Calculated properties

tetragonal ZnBeO2 (space group I-42d); DFT-r2SCAN; enthalpy of formation: -2.26 eV per atom
hexagonal K6CdO4 (space group P6_3mc); r2SCAN+rVV10; enthalpy of formation: -1.31 eV per atom